{"compound": "c-boron nitride", "system": "C_N-S_N pair, charge +1, spin 1/2, about Cs symmetry, nucleus: B with 3 N at 1.56 to 1.59 Å and 1 C at 1.57 Å, 1.57 Å from the atom with the most spin, mean of 2 alike", "method": "PBEsol on HSE06 geometries", "¹¹B Fermi contact term A_iso [MHz]": -7.30, "A_dip(¹¹B) (A∥ = A_iso + 2A_dip) [MHz]": 1.02, "¹¹B nuclear quadrupole coupling eQV_zz/h [MHz]": -1.37, "Voronoi spin population of the atom [electrons]": 0.001}